Q: What does MACE-MPA-0 (machine-learned potential) give for La$_{2}$ScTiO$_{6}$ [P2$_{1}$/c]?
A: The volume per atom is 13.0 Å3/atom.

Task: estimate the LDA result for the (110) facet of WTiO$_{4}$ [Pmc2$_{1}$] (3.6 Å film).
Answer: ionization potential 5.06 eV

Task: estimate the HSE06 result for WRuCu$_{2}$Al$_{6}$ [C2].
Answer: electronic DOS in a window of about ±0.4 eV centered on the Fermi energy 0.356 states/eV per atom

Task: estimate the r²SCAN+rVV10 result for aluminum substituting for zinc in Ca$_{3}$ZnO [R-3m] (1 in 7).
Answer: substitutional energy -0.40 eV

Q: What does r2SCAN give for a sheet of Mo2SeTe3 [C2/m] (2 layers)?
A: The conduction band minimum below the vacuum level is 4.09 eV.

Task: estimate the optB88-vdW result for Ag$_{3}$Au$_{5}$Sn [Imm2] (remark: doubtful: it includes the strain energy of another functional's geometry).
Answer: formation energy from the elements -0.01 eV/atom

Task: estimate the r2SCAN result for Sc8P2As2Bi3Sb [C2/m].
Answer: volume per atom 23.1 Å3/atom

Q: What does r2SCAN give for a neutral lithium monovacancy in LiLa$_{2}$SbO$_{6}$ [P2$_{1}$/c] (40-atom cell)?
A: The computed widest gap in the density of states around E$_{F}$ is 4.944 eV and the computed energy of the lowest unoccupied state relative to the highest occupied state is 0.000 eV.

Q: What does PET-MAD-S 1.6 (machine-learned potential) give for HfTiInN [P-3m1]?
A: The Hill shear modulus is 86.83 GPa, the isotropic Young's modulus in the Voigt–Reuss–Hill (VRH) scheme is 211.4 GPa, the elastic stiffness constant C$_{11}$ is 248.4 GPa, the elastic stiffness constant C$_{12}$ is 65.02 GPa, the elastic stiffness constant C$_{13}$ is 68.71 GPa and the elastic stiffness constant C$_{33}$ is 220.6 GPa.

Q: What does HSE06 give for the (010) facet of MgCd$_{5}$Te$_{6}$ [Cm] (13.7 Å film)?
A: The computed band gap is 2.20 eV.

Q: What does N12 give for oxygen substituting for fluorine in KSnF$_{3}$ [R-3] (16.7% O)?
A: The computed widest gap in the density of states around E$_{F}$ is 2.893 eV and the computed energy of the lowest unoccupied state relative to the highest occupied state is 0.126 eV.

Task: estimate the mBEEF result for the (10-11) facet of Mo$_{6}$Cr$_{7}$ [R-3m] (4.1 Å film) (remark: doubtful).
Answer: E$_{vac}$ − E$_{F}$ 4.23 eV

Task: estimate the r2SCAN result for hafnium substituting for lanthanum (site 1 of 3) in La$_{3}$BiO$_{3}$ [C2/m] (1 in 18).
Answer: cell parameter a 13.88 Å, lattice parameter b 4.149 Å, lattice parameter c 12.32 Å, average bond length at the dopant site (4 nearest neighbors) 2.067 Å and change in average atomic volume -1.571 %

Task: estimate the HSE06 result for lithium substituting for gallium in LaScGa$_{2}$ [P4/mmm] (25% Li).
Answer: electronic DOS in a window of about ±0.4 eV centered on the Fermi energy 0.482 states/eV per atom

Q: What does Stillinger-Weber (force field) give for Cd$_{2}$HgTe$_{3}$ [Cmc2$_{1}$]?
A: The Hill shear modulus is 17.98 GPa, the isotropic Young's modulus in the Voigt–Reuss–Hill (VRH) scheme is 47.27 GPa, the alloy formation enthalpy from the P63mc parent compounds CdTe and HgTe is 0.009 meV/atom, the ν$_{VRH}$ is 0.315, the longitudinal sound speed in the polycrystalline material is 3.174 km/s and the transverse sound velocity v$_{t}$ of the polycrystalline aggregate is 1.650 km/s.

Q: What does PET-OMAD-S (machine-learned potential) give for Sc2LiGa2 [P4/mbm]?
A: The formation energy from the elements is -0.47 eV/atom.